| crystal | symmetry | functional | result |
|---|---|---|---|
| NaBiMnCl6 | No. 163 | r2SCAN+U+rVV10 | mean Bader effective charge Q_B of Na 0.89 e; mean Bader effective charge Q_B of Bi 1.77 e; mean Bader effective charge Q_B of Mn 1.46 e; mean Bader effective charge Q_B of Cl -0.69 e |
| La2PdPtAu | No. 11 | r2SCAN meta-GGA | mean Bader effective charge Q_B of La 1.52 e; mean Bader effective charge Q_B of Pd -0.59 e; mean Bader effective charge Q_B of Pt -1.26 e; mean Bader effective charge Q_B of Au -1.18 e |
| CaHf3N4 | No. 194 | r2SCAN meta-GGA | mean Bader effective charge Q_B of Ca 1.38 e; mean Bader effective charge Q_B of Hf 2.15 e; mean Bader effective charge Q_B of N -1.96 e |
| Mn2Sn3O8 | No. 12 | r2SCAN+U | mean Bader effective charge Q_B of Mn 1.55 e; mean Bader effective charge Q_B of Sn 2.52 e; mean Bader effective charge Q_B of O -1.33 e |
| manganese molybdate (MnMoO4) | No. 82 | r2SCAN+U+rVV10 | mean Bader effective charge Q_B of Mn 1.61 e; mean Bader effective charge Q_B of Mo 2.80 e; mean Bader effective charge Q_B of O -1.10 e |
| HfMoGa | No. 74 | r2SCAN meta-GGA | mean Bader effective charge Q_B of Hf 1.26 e; mean Bader effective charge Q_B of Mo -0.61 e; mean Bader effective charge Q_B of Ga -0.65 e |
| La4Fe3Al16 | No. 123 | r2SCAN meta-GGA | mean Bader effective charge Q_B of La 1.03 e; mean Bader effective charge Q_B of Fe -2.31 e; mean Bader effective charge Q_B of Al 0.17 e |
| CeNi3 | P63/mmc | r2SCAN meta-GGA | mean Bader effective charge Q_B of Ce 1.21 e; mean Bader effective charge Q_B of Ni -0.40 e |